Task: estimate the PBEsol on HSE06 geometries result for a pair made of nitrogen on a lattice site and germanium on a lattice site ($\mathrm{N_{Si}}$–$\mathrm{Ge_{Si}}$) in silicon (charge 0, spin 1/2, about C3v symmetry, nucleus: Si with 4 Si at 2.34 to 2.36 Å, 3.84 Å from the atom with the most spin, mean of 6 alike) (remark: sensitive to the k-mesh; the isotropic part lacks core polarization).
Answer: ²⁹Si isotropic hyperfine coupling constant -4.09 MHz and ²⁹Si dipolar hyperfine coupling T (A∥ = a$_{iso}$ + 2T) 0.23 MHz

Q: What does DD-PBE0 on HSE06 geometries give for substitutional titanium on the silicon site ($\mathrm{Ti_{Si}}$) in β-silicon nitride (charge -2, spin 1, about Cs symmetry, nucleus: Si with 4 N at 1.72 to 1.74 Å, 4.66 Å from the atom with the most spin) (remark: the isotropic part lacks core polarization)?
A: The ²⁹Si isotropic hyperfine coupling constant is -12.1 MHz and the ²⁹Si dipolar hyperfine coupling T (A∥ = a$_{iso}$ + 2T) is -0.67 MHz.

Task: estimate the r2SCAN on HSE06 geometries result for substitutional titanium on the silicon site ($\mathrm{Ti_{Si}}$) in 4H-silicon carbide (4H polytype, charge -1, spin 1/2, on the quasi-cubic site of Si, about C1 symmetry, nucleus: Si with 4 C at 1.83 to 1.90 Å, 3.13 Å from the atom with the most spin) (remark: not fully relaxed; sensitive to the k-mesh; rough, as it's sensitive to the k-mesh; the isotropic part lacks core polarization).
Answer: ²⁹Si isotropic hyperfine coupling constant -37.9 MHz and ²⁹Si dipolar hyperfine coupling T (A∥ = a$_{iso}$ + 2T) -1.24 MHz